Within r2SCAN meta-GGA, a substitutional Pt dopant (PtSi) in c-silicon (charge +1, 1 unpaired electron) (remark: rough, as its electronic state depends on the k-points) is found to have a d_Pt–Si (4 nearest Si) of 2.36 Å and a longitudinal force constant ΦL(Pt–Si) for the 4 Si atoms nearest to Pt of 7.8 eV/Å². tungsten-doped R3m InGaZnO₄ with a dopant concentration of 1.4×10²¹ cm⁻³ (11.1% of the zinc sites) (crystal with Ga and Zn in separate layers, periodic array of neutral dopants, at the undoped r2SCAN lattice, site symmetry m, no spin-orbit coupling) was studied in HSE06 on r2SCAN geometries (remark: not checked against measurements), where its carrier group velocity at the Fermi surface divided by that of the pristine host band, corrected for the array's zone folding equals 1.04, its unfolded-band spectral weight at kF equals 96 %, its projection of the band onto W atoms at the Fermi surface equals 1.5 % and its projection of the pristine host band onto the atom the dopant replaces, at the Fermi surface equals 1.2 %. An O atom (bonded to 2 In and 2 Zn; 2.93 Å from the defect) at interstitial H (charge -1; as a hydroxyl; nearest metals Zn at 2.3 Å, Zn at 2.3 Å, Zn at 2.6 Å, Zn at 2.7 Å and Zn at 2.9 Å) in non-crystalline In-Zn oxide of metal composition In:Zn = 1:5 was studied in r2SCAN meta-GGA (remark: such values missed their lab check; a learned potential made the glass; it may ionize in a larger cell; metals trap two of the electrons, and in HSE06 such forms are almost never as stable as charge +1), where its ¹⁷O quadrupolar coupling constant C_Q equals -1.94 MHz and its quadrupolar asymmetry parameter ηQ equals 0.53. A Ga atom (bonded to 4 O; 2.50 Å from the defect) at interstitial H (charge -1; as a hydroxyl; nearest metals Ga at 2.4 Å, Ga at 2.5 Å, Zn at 2.5 Å, Ga at 2.6 Å and In at 2.7 Å) in a-InGaZnO₄ cooled at a rate of 3 × 10¹² K/s was studied in r2SCAN meta-GGA (remark: not checked against measurements; a learned potential made the glass; metals trap two of the electrons, and in HSE06 such forms are almost never as stable as charge +1; includes a lasting rearrangement of the glass; without the cell's charged background, about 0.2 eV higher per unit of positive charge; with the core hole its sign may differ), where its Ga 1s BE shift (initial state only) vs. mean Ga BE of the defect-free film equals 0.21 eV and its initial-state chemical shift of the Ga 1s XPS binding energy from the same atom's defect-free value equals -0.06 eV.